HSE06 hybrid DFT gives NH-for-Se substitution in a suspended 2H-WSe$_2$ monolayer (remark: not checked against measurements) a formation energy when neutral (from N2 gas, H2 gas and solid Se) of -0.05 eV.
HSE06 hybrid DFT gives W substituting for S beside an empty S site in the other S sublayer of an unsupported 2H-WS$_2$ monolayer (remark: not checked against measurements) a formation energy when neutral (from bcc W and α-S) of 9.74 eV, a formation energy when neutral (W-rich) of 6.99 eV and a formation energy when neutral (S-rich) of 12.48 eV.